Computed values

Li4Sm3TbTe8 (space group R-3m)
functional: r²SCAN+rVV10
E_form: -1.53 eV per atom